Computed values

Within rev-vdW-DF2//r2SCAN+rVV10, MoOF4 adsorbed on a full inhibitor layer of aniline (bound by aniline + OH* → C6H6N* + H2O; 4.5 per nm²), less one molecule per cell, on a-Al2O3 with an OH site density of 7.2 sites/nm² (simulation cell cross-section 1.11 nm²) (remark: not checked against measurements; one patch of a glass that a learned potential made; the adsorbed precursor has a lower state, perhaps behind a barrier; the slab has a lower form) is found to have an adsorption energy of the intact molecule, negative when bound of -0.89 eV.
Tetrakis(tert-butoxo)hafnium adsorbed on a full inhibitor layer of acetic acid (bound by AcOH + NH2* → C2H3O2* + NH3; 4.3 per nm²), less one molecule per cell, on a-Si3N4 with 4.3 NH2/nm² and 4.3 NH/nm² (simulation cell cross-section 1.16 nm²) was studied in HSE06-D3(BJ)//r2SCAN+rVV10 (remark: not checked against measurements; crowded by its periodic images; one patch of a glass that a learned potential made; the slab has a lower form), where its adsorption energy of the intact molecule, negative when bound equals -1.24 eV.
Tris(tert-butoxy)(hydroxy)silane adsorbed on clean (110) surface of molybdenum (simulation cell cross-section 1.12 nm²) was studied in RPBE//r2SCAN+rVV10 (remark: not checked against measurements; crowded by its periodic images; the adsorbed molecule has a nearly broken bond), where its adsorption energy of the intact molecule, negative when bound equals 1.44 eV.
Within optB88-vdW//r2SCAN+rVV10, tricarbonyl(trimethylenemethane)ruthenium adsorbed on a full inhibitor layer of pyridine (bound by pyridine → C5H4N* + ½ H2; 4.7 per nm²), less one molecule per cell, on clean (111) surface of copper (simulation cell cross-section 1.48 nm²) (remark: not checked against measurements) is found to have an adsorption energy of the intact molecule, negative when bound of -0.75 eV.
Within r2SCAN+rVV10, 3-hexyne adsorbed on clean (0001) surface of ruthenium (simulation cell cross-section 1.01 nm²) is found to have an adsorption energy of the intact molecule, negative when bound of -3.57 eV.
(benzene)(1,3-cyclohexadiene)ruthenium adsorbed on a full inhibitor layer of aniline (bound by aniline → C6H6N* + ½ H2; 4.5 per nm²), less one molecule per cell, on pristine TiN(100) (simulation cell cross-section 1.78 nm²) was studied in optB88-vdW//r2SCAN+rVV10 (remark: not checked against measurements; its electronic state is in doubt), where its adsorption energy of the intact molecule, negative when bound equals -0.86 eV.
HfCl4 adsorbed on a full inhibitor layer of butylphosphonic acid (bound by BuPO3H2 → PC4H10O3* + ½ H2; 5.4 per nm²), less one molecule per cell, on clean (110) surface of tungsten (simulation cell cross-section 1.48 nm²) was studied in optB88-vdW//r2SCAN+rVV10 (remark: not checked against measurements; the adsorbed precursor has a lower state, perhaps behind a barrier; the reference layer relaxed to a lower form), where its adsorption energy of the intact molecule, negative when bound equals -0.65 eV.
Within r2SCAN+rVV10, GeCl4 adsorbed on methylated amorphous SiO2 (a model of SiOCH), with 2.8 Si-CH3 and 1.4 OH per nm² (1.45 nm² cell) (remark: not checked against measurements; one patch of a glass that a learned potential made; the slab may have a lower form) is found to have an adsorption energy of the intact molecule, negative when bound of -0.48 eV.
Within rev-vdW-DF2//r2SCAN+rVV10, Hf(NO3)4 adsorbed on hydroxylated (-111) surface of monoclinic ZrO2, with 4.5 bridging OH groups per nm² (simulation cell cross-section 1.33 nm²) (remark: not checked against measurements; includes a rearrangement of the surface; the adsorbed molecule has a nearly broken bond) is found to have an adsorption energy of the intact molecule, negative when bound of -3.12 eV.
HfI4 adsorbed on Cu2O(100) with 5.6 bridging OH per nm² (a model of copper's native oxide) (1.43 nm² cell) was studied in r2SCAN+rVV10 (remark: not checked against measurements; includes a rearrangement of the surface), where its adsorption energy of the intact molecule, negative when bound equals -2.02 eV.
Within rev-vdW-DF2//r2SCAN+rVV10, aniline adsorbed on a-HfO2 with an OH site density of 6.7 sites/nm² (simulation cell cross-section 1.19 nm²) (remark: not checked against measurements; one patch of a glass that a learned potential made) is found to have an adsorption energy of the intact molecule, negative when bound of -1.18 eV.
Within rev-vdW-DF2//r2SCAN+rVV10, tricarbonyl(trimethylenemethane)ruthenium adsorbed on a full inhibitor layer of ethanol (bound by EtOH + OH* → C2H5O* + H2O; 4.1 per nm²), less one molecule per cell, on amorphous TiO2 with 4.1 OH per nm² (1.46 nm² cell) (remark: not checked against measurements; one patch of a glass that a learned potential made) is found to have an adsorption energy of the intact molecule, negative when bound of -0.52 eV.
H2O adsorbed on a full inhibitor layer of bis(dimethylamino)dimethylsilane (bound by SiMe2(NMe2)2 → SiC6H17N2* + ½ H2; 0.7 per nm²) on clean (0001) surface of cobalt (simulation cell cross-section 1.47 nm²) was studied in rev-vdW-DF2//r2SCAN+rVV10 (remark: r2SCAN+rVV10 missed its lab check on layers' densities and losses), where its adsorption energy of the intact molecule, negative when bound equals -0.39 eV.
SiH3Cl adsorbed on Si(110), with one H on each top Si atom (1.25 nm² cell) was studied in HSE06-D3(BJ)//r2SCAN+rVV10 (remark: not checked against measurements), where its adsorption energy of the intact molecule, negative when bound equals -0.29 eV.
3-hexyne adsorbed on Mo native oxide, modeled as a-MoO3 with 4.1 OH/nm² (simulation cell cross-section 1.46 nm²) was studied in HSE06-D3(BJ)//r2SCAN+rVV10 (remark: not checked against measurements; one patch of a glass that a learned potential made), where its adsorption energy of the intact molecule, negative when bound equals -0.68 eV.